Q: What does hybrid DFT (HSE06) give for Mg on Si's site next to P on Si's site in 4H-SiC (space group P63mc) (4H polytype, charge 0, spin 1/2, on the quasi-cubic site of Si and the quasi-cubic site of Si, about C1 symmetry)?
A: The combined contribution of all carbon atoms to the net spin magnetisation is 0.92 electrons, the combined contribution of all magnesium atoms to the net spin magnetisation is 0.05 electrons, the combined contribution of all phosphorus atoms to the net spin magnetisation is 0.00 electrons and the combined contribution of all silicon atoms to the net spin magnetisation is 0.03 electrons.

Q: What does PBEsol on HSE06 geometries give for the Ca_Hf-C_O associate in m-hafnium(IV) oxide (net charge -1, electron spin 1/2, host O site with 3 bonds to Hf averaging 2.08 Å, symmetry close to C1)?
A: The combined contribution of all carbon atoms to the net spin magnetisation is 0.66 electrons, the combined contribution of all calcium atoms to the net spin magnetisation is 0.00 electrons, the combined contribution of all hafnium atoms to the net spin magnetisation is 0.10 electrons and the combined contribution of all oxygen atoms to the net spin magnetisation is 0.24 electrons.

Q: What does DD-PBE0 on HSE06 geometries give for Os on C's site in C (space group Fd-3m) (charge -1, spin 1/2, about C3v symmetry)?
A: The combined contribution of all carbon atoms to the net spin magnetisation is 0.73 electrons and the combined contribution of all osmium atoms to the net spin magnetisation is 0.27 electrons.

Q: What does hybrid DFT (HSE06) give for the Si_N-C_N associate in beta-trisilicon tetranitride (space group P6₃/m) (charge state +1, total spin 1/2, N sites with CN = 3 (avg. N–Si 1.73 Å) and CN = 3 (avg. 1.73 Å), point group ≈ C1) (remark: this charge is never the stable one)?
A: The combined contribution of all carbon atoms to the net spin magnetisation is 0.00 electrons, the combined contribution of all nitrogen atoms to the net spin magnetisation is 0.39 electrons and the combined contribution of all silicon atoms to the net spin magnetisation is 0.60 electrons.